First-principles data

At the harmonic transition-state theory on r²SCAN+rVV10//rev-vdW-DF2 level, the elementary step CCHCCHCHCC* + * → CCHCHCCHC* + C* on Ru(0001) (remark: the same calculation in rev-vdW-DF2 missed its lab check on barriers) shows a log10 k_f(200 °C) in s⁻¹ of 1.1, a log10 k_f(300 °C) in s⁻¹ of 3.2, a log10 k_f(400 °C) in s⁻¹ of 4.6 and a log10 of the reverse reaction rate per site in s⁻¹ at unit coverages and 300 °C of -3.9.